DFT results

When KTmS2 [R-3m] is calculated with DFT-r2SCAN, the mean longitudinal polar phonon is 36 meV.